Calculated properties

1. CuInP2S6-type CuInP2Se6 monolayer, at +1% biaxial strain, relaxed from a polar start, dipole pointing up: LDA (remark: the same calculation in r2SCAN+rVV10 missed its lab check) height of the mobile cation above the layer's middle 1.299 Å